First-principles data

r2SCAN meta-GGA predicts that a B atom occupying a C lattice site neighboring a Cl atom occupying a C lattice site in 4H-silicon carbide (P63mc) (4H polytype, charge -2, C1 symmetry, local vibrational mode: the only one, mainly a stretch of Si-B) (remark: may lie within the host's longitudinal optical band) has a change in harmonic wavenumber when the defect's boron-11 atom is replaced by boron-10 of 32.3 1/cm and a ²⁸Si→³⁰Si isotope shift of the harmonic frequency for one Si atom 1.86 Å from the defect's B of -3.9 1/cm.
r2SCAN meta-GGA predicts that a Mg atom occupying a Ga lattice site neighboring a H interstitial defect in gallium arsenide (charge 0, Cs symmetry, local vibrational mode: the 3rd highest of 5, shared by the defect's Mg and H) (remark: the cell may be too small) has a H→D isotope shift of the defect's harmonic vibrational frequency of -15.7 1/cm, a H/D wavenumber ratio in the harmonic approximation on deuteration of the defect of 1.041 and a harmonic isotopic frequency shift on replacing ²⁴Mg with ²⁶Mg at the defect's Mg site of -7.5 1/cm.